At the PBE level, TaTe4 (space group P4/mcc) shows a polycrystalline shear modulus in the Voigt-Reuss-Hill approximation of 19.50 GPa, a VRH-averaged elastic modulus E of 48.78 GPa, an elastic constant C11 of 67.99 GPa, an elastic constant C12 of 17.43 GPa, an elastic constant C13 of 8.05 GPa and an elastic constant C33 of 91.64 GPa.